N3TiZr2 (Immm), slab: large by DFT (r2SCAN) => meta-GGA (r2SCAN) adsorption energy for *H -0.212 eV
wakefieldite (O4VY), gap: HSE06, wavelength: 589, thickness: 500 by an independent-particle absorption spectrum (r2SCAN, shifted to HSE06's gap) => calculated energy of the absorption threshold above the fundamental gap 0.36 eV, refractive index n (λ = 589 nm) 2.08, birefringence (λ = 589 nm) 0.182; vs experiment: refractive index 2.1 (tetragonal, single crystal, average index), size of the birefringence 0.2225 (single crystal, at 633 nm, 298 K)
FSeY (010) surface (Cmcm) by DFT (r2SCAN) => surface formation energy 0.40 J/m²
Cu2GeS2Se (Imm2) by derived from HSE06, and from the study of doping limits (r2SCAN+rVV10, against HSE06's band edges) => doping-limit window width 1.33 eV
27R-SiC (R3m), (01-12) surface by r2SCAN+rVV10 (remark: may be polar) => surface formation energy 3.51 J/m²; vs experiment: SiC (hexagonal, P63mc): mean surface energy 3 J/m²
Fe13Mn3 (011) surface (Amm2) by DFT (r2SCAN) => surface formation energy 2.26 J/m²
Ge7Ir3 (Im-3m) by DFT (r2SCAN) => energy cost of the most favourable interchange of two atoms of different species 3.03 eV
As2CdGeRb (P-1) by DFT (r2SCAN) => calculated density 4.96 g/cm3, decomposition energy ΔEd (compound minus competing phases) -29 meV atom⁻¹, cohesive energy per atom 2.69 eV atom⁻¹